Computed values

At the PBEsol level, In4P2BiSb (Pmm2) (-0.5% uniaxial strain along [100]) shows a ΔE vs. the undeformed cell of 0.224 meV per atom and a uniaxial stress σ (positive in tension) of -0.336 GPa.

At the PBEsol level, Sr3Ta2O8 (R-3m) (+2% uniaxial strain along [1-100]) (remark: doubtful: the cells may differ in a second way, such as a distortion that only some of them made, so their differences needn't come from the stated change) shows a calculated bandgap energy of 4.08 eV.

According to r2SCAN+SOC, TaTiAlMo5 (I4mm) has an average DOS within approximately ±0.2 eV of the Fermi level of 0.867 states/eV per atom.

According to HSE06, FeS2 (Pnnm) (on the lattice of FeSe2) has a calculated bandgap energy of 2.35 eV.

At the HSE06 level, BeCdSi2As4 (I-4) shows a calculated direct band gap of 1.874 eV.

At the HSE06 level, In3Se (Imm2) shows a calculated bandgap energy of 0.00 eV.

At the SCAN level, CuAuAgIn (I-4m2) (at 6 GPa) shows an average DOS within approximately ±0.4 eV of the Fermi level of 0.229 states/eV per atom.

According to HSE06, InB3N4 (Amm2) (-0.75% biaxial strain in the (010) plane) has a longest N bond length in the first coordination shell of 1.501 Å and a strain along the (010) plane normal of 0.697 %.

At the optB88-vdW level, Cd3ZnS2Te2 (R3m) (+0.5% biaxial strain in the (0001) plane) shows a ΔE vs. the undeformed cell of 0.377 meV per atom and a mean in-plane normal stress in the tension-positive convention of 0.404 GPa.

At the PBEsol+DMFT level, Co6Ag (C2/m) shows a highest long-lived on-site d-electron moment in the paramagnetic (PM) phase of 1.132 μB, a largest instantaneous d-shell magnetic moment of 1.715 μB and a quasiparticle mass enhancement 1/Z of 2.828.

At the PBEsol level, Ru3CrN4 (R-3m) (on the lattice of Ti3CrN4) (remark: doubtful) shows a magnetic moment per atom of 0.00 μB per atom.

According to HSE06, La2S2Te (Immm) has a calculated direct band gap of 3.022 eV.